oxygen vacancy (V_O) in the vicinity of the β-Ga₂O₃(-201)/amorphous SiO₂ interface, 0.9 Å into the β-Ga2O3 from interface 2, at a site bonded to 3 Ga / HSE06 (remark: one site in one model; a metastable level; not converged with the cell's size; this method missed its lab check) / defect transition energy (+2/+1) measured upward from the top of the β-Ga₂O₃ valence band: 2.91 eV / transition level below conduction band of β-Ga2O3 (+2/+1): 1.28 eV / (+2/+1) charge transition level above the VBM of amorphous SiO₂: 3.28 eV / energy from the +2/+1 transition level up to the amorphous SiO₂ CBM: 4.19 eV
2H-aluminum nitride, point defect Tc_Al, charge -2, spin 2, about Cs symmetry, nucleus: Al with 4 N at 1.82 to 1.91 Å, 3.33 Å from the atom with the most spin, mean of 2 alike / HSE06 / ²⁷Al quadrupolar coupling constant: -5.48 MHz / EFG asymmetry (V_xx − V_yy)/V_zz: 0.02 / N↑ − N↓ in the atom's Voronoi cell: 0.010 electrons / l = 0 projected spin population in the atom's PAW sphere: 0.002 electrons / p-orbital spin population in the atom's PAW sphere: 0.002 electrons / d contribution to the site's PAW-sphere spin magnetisation: 0.002 electrons
hexagonal HfB₂ (hafnium diboride) (P6/mmm), AlB2-type structure, in tension along [2-1-10], other stresses relaxed / PBEsol (remark: past the first instability in r2SCAN) / true tensile stress at 27.5% strain: 65.1 GPa / true tensile stress at 30% strain: 64.6 GPa / true tensile stress at 32.5% strain: 63.3 GPa
interstitial hydrogen near the HfO₂/Ge(001) heterointerface, 0.2 Å into the amorphous HfO2 from interface 1, the upper (001) face of Ge against HfO2, bonded to 1 O at charge +1, bonded to 1 O at charge -1 / HISS (remark: one site in one model; one charge is only metastable; includes a wider rearrangement of the stack; the H stays a proton, with its electrons on the stack's own atoms; not converged with the cell's size; the same calculation in HSE06 missed its lab check) / +1/0 trap level above the germanium valence band edge: 1.23 eV
gas-phase reaction WOF₄ + H₂O₂ → WO(OOH)F₃ + HF / PBE0-D3(BJ)//ωB97X-D3(BJ) (remark: the same calculation in ωB97M-V missed its lab check on activation energies) / enthalpy barrier at 298 K with respect to the free reactants on the singlet potential energy surface: 26.9 kJ mol⁻¹
amorphous In-Ga-Zn oxide (In:Ga:Zn = 2:3:1), O atom (bonded to 3 Ga at 1.83 to 1.92 Å), defect-free, quenched sample 8 / HSE06 on r2SCAN geometries (remark: such values missed their lab check; a learned potential made the glass) / ¹⁷O quadrupole coupling constant (C_Q): 5.61 MHz
reaction Ni(CH2CHCH2)(Cp)* → Ni(CH2CHCH)(Cp)* + H* on Ni-terminated δ-Ni2Si(100) (axes b < a < c) precovered with 5.7 CH3 per nm², 1.05 nm² cell / RPBE//rev-vdW-DF2 (remark: the layer rearranges into a higher form than its reference, and a lower one may exist; the reactant is unbound in this method, so this means little) / transition-state energy relative to the adsorbed reactant: 1.73 eV
initially bare Si(100), with buckled dimers (p(2×2)), then modified (added HBr: 5.1 per nm²), recoil ejection of SiHBr from the surface, kick along the outward normal to the group SiHBr as a whole, which has 2 Si-Si bonds to the surface and whose Si lies 2.12 Å below the highest atom, 1.18 nm² cell at 0 K / r2SCAN (remark: this method missed its lab check on differences between elements' cohesive energies) / neutral SiHBr removal energy at frozen geometry: 4.27 eV